CuZnV2O7 (space group C2) / r2SCAN / dNN(V–O): 1.65 Å / dNN(Cu–O): 1.90 Å / dNN(Zn–O): 1.97 Å